[G0W0@ωB97X-D3(BJ)//ωB97X-D3(BJ)] gaseous SbF5, name: antimony pentafluoride (remark: not checked against measurements): binding energy of occupied level 8 (counted from the highest, with levels of like energy grouped) = 38.1 eV, binding energy of occupied level 9 (counted from the highest, with levels of like energy grouped) = 38.9 eV
[G0W0@ωB97X-D3(BJ)//ωB97X-D3(BJ)] gaseous ZnEt2(AsH3), name: (arsine)diethylzinc (remark: not checked against measurements): binding energy of occupied level 8 (counted from the highest, with levels of like energy grouped) = 14.2 eV, binding energy of occupied level 9 (counted from the highest, with levels of like energy grouped) = 14.6 eV, binding energy of occupied level 10 (counted from the highest, with levels of like energy grouped) = 14.6 eV, binding energy of occupied level 11 (counted from the highest, with levels of like energy grouped) = 15.9 eV, binding energy of occupied level 12 (counted from the highest, with levels of like energy grouped) = 16.0 eV, binding energy of occupied level 13 (counted from the highest, with levels of like energy grouped) = 19.4 eV
[G0W0@ωB97X-D3(BJ)//ωB97X-D3(BJ)] gaseous Al(iPr), name: isopropylaluminium (remark: not checked against measurements): binding energy of occupied level 8 (counted from the highest, with levels of like energy grouped) = 15.5 eV, binding energy of occupied level 9 (counted from the highest, with levels of like energy grouped) = 18.9 eV, binding energy of occupied level 10 (counted from the highest, with levels of like energy grouped) = 22.3 eV, binding energy of occupied level 11 (counted from the highest, with levels of like energy grouped) = 24.5 eV
[G0W0@ωB97X-D3(BJ)//ωB97X-D3(BJ)] gaseous ZnCl(NH2), name: amidochlorozinc (remark: not checked against measurements): binding energy of occupied level 8 (counted from the highest, with levels of like energy grouped) = 24.5 eV, binding energy of occupied level 9 (counted from the highest, with levels of like energy grouped) = 26.3 eV